| Crystal | Space group | Case | Method | Average electron effective mass [m_e] |
|---|---|---|---|---|
| K4Br3Cl | Im-3m, no. 229 | - | DFT-PBEsol | 0.34 |
| Ga3InSe3S | P3m1, no. 156 | +2% (0001) biaxial strain | r2SCAN+D3(BJ) | 0.15 |
| Sn2SSe3 | P-3m1, no. 164 | ε_biax = +1% in the (0001) plane, all other strains zero | r2SCAN+D3(BJ) | 0.37 |
| GaI3O9 | P63 | +1.2% biaxial strain in the (0001) plane | DFT-PBE | 0.90 |